Compound & Symmetry & System & Theory & Remark & DMFT power factor in the paramagnetic state at 600 K [μW/(cm K²)] & κ$_e$(600 K) from paramagnetic DMFT [W/m·K] \\
\hline
Sn$_3$Co$_4$MnTi$_3$Sb & P$\bar{4}$3m, #215 & double counting: fixed, bands: r2scan, kelvin: 600 & r²SCAN+DMFT at 600 K with a fixed double counting & with mostly assumed scattering & 7.3 & 5.1 \\